DFT results

crystal  symmetry  theory  result  lab value
ordered Cs0.5Li0.5Au  I-42d, no. 122  r2SCAN  ρ_calc 7.07 g/cc; E_hull (compound itself excluded from the hull) 228 meV atom⁻¹; cohesive energy 2.49 eV per atom  -
AgCu2PO4  P-42c  r²SCAN+rVV10  ρ_calc 5.78 g/cc; E_hull (compound itself excluded from the hull) 179 meV atom⁻¹; cohesive energy 4.50 eV per atom  -
Zn2Cu2O3  P2, no. 3  r2SCAN  ρ_calc 5.93 g/cc; E_hull (compound itself excluded from the hull) 55 meV atom⁻¹; cohesive energy 3.85 eV per atom  -
NaAgSiF6  C2/m  r2SCAN  ρ_calc 3.71 g/cc; E_hull (compound itself excluded from the hull) 0 meV atom⁻¹; cohesive energy 4.45 eV per atom  -
Ga4Bi3Sb  P-43m  r²SCAN+rVV10  ρ_calc 6.94 g/cc; E_hull (compound itself excluded from the hull) 8 meV atom⁻¹; cohesive energy 2.86 eV per atom; total density of states (TDOS) at E_F 0.02 per eV per atom  -
silver iron sulfide  I-42d, no. 122  r2SCAN  ρ_calc 4.55 g/cc; cohesive energy 3.80 eV per atom  density 4.53 g/cm³ (chalcopyrite)
BiPt2KFr3Sb3  Pm, no. 6  r²SCAN+rVV10  ρ_calc 7.20 g/cc; E_hull (compound itself excluded from the hull) 14 meV atom⁻¹  -
Ag3B2  P4/mmm  r2SCAN  ρ_calc 8.23 g/cc; E_hull (compound itself excluded from the hull) 393 meV atom⁻¹; cohesive energy 3.81 eV per atom; total density of states (TDOS) at E_F 0.26 per eV per atom  -
SnTa4As5  P1, no. 1  r²SCAN+rVV10  ρ_calc 10.82 g/cc; E_hull (compound itself excluded from the hull) 40 meV atom⁻¹; cohesive energy 5.74 eV per atom; total density of states (TDOS) at E_F 0.18 per eV per atom  -
CuCo2Y  R-3m, no. 166  PBEsol  ρ_calc 7.91 g/cc; E_hull (compound itself excluded from the hull) 10 meV atom⁻¹; total density of states (TDOS) at E_F 0.76 per eV per atom  -
Ag2AlSn3Ge3  Pmma  r2SCAN  ρ_calc 6.07 g/cc; total density of states (TDOS) at E_F 0.14 per eV per atom  -
MoNbCo2S6  P63/mmc, no. 194  r²SCAN+rVV10  ρ_calc 4.75 g/cc; E_hull (compound itself excluded from the hull) 145 meV atom⁻¹; cohesive energy 4.88 eV per atom; total density of states (TDOS) at E_F 0.14 per eV per atom  -
InSe  I41/a  r²SCAN+rVV10  ρ_calc 4.96 g/cc; E_hull (compound itself excluded from the hull) 224 meV atom⁻¹; cohesive energy 3.10 eV per atom  InSe (phase not stated): density 5.55 g/cm³
FeCoAl3  P4/mmm  r2SCAN  ρ_calc 5.36 g/cc; E_hull (compound itself excluded from the hull) 37 meV atom⁻¹; cohesive energy 4.36 eV per atom; total density of states (TDOS) at E_F 0.29 per eV per atom  -
Al2CoSi  P-3c1, no. 165  r2SCAN  ρ_calc 4.49 g/cc; E_hull (compound itself excluded from the hull) 75 meV atom⁻¹; cohesive energy 4.42 eV per atom; total density of states (TDOS) at E_F 0.29 per eV per atom  -
calcium zirconium selenide  P21/m, no. 11  r2SCAN  ρ_calc 4.54 g/cc; E_hull (compound itself excluded from the hull) 25 meV atom⁻¹; cohesive energy 4.92 eV per atom  -